Calculated properties

| Crystal | Space group | Case | Method | Calculated smallest direct gap [eV] |
|---|---|---|---|---|
| SnZnO2 | P4mm, tetragonal | under 2 GPa pressure | PBE+D3(BJ) | 1.525 |